Formula; Space group; System; Theory; Remark; Result
tetragonal Ti3Mo5; P4/mmm, #123; -; r2SCAN; -; heat of formation -0.12 eV per atom
orthorhombic Ti2AuAg; Pmma, #51; -; r2SCAN; -; N(E) within ~0.2 eV of E_F 0.534 states/eV per atom
orthorhombic MgZr4N5; Immm, #71; (001) plane strained biaxially by +3%; HSE06; -; "N(E) within ~0.2 eV of E_F 0.217 states/eV per atom; E_strain 33.80 meV atom⁻¹; mean in-plane normal stress in the tension-positive convention 14.80 GPa"
orthorhombic Mg2ZnTe3; Immm, #71; -; LDA; doubtful: it includes the strain energy of another functional's geometry; heat of formation -0.57 eV per atom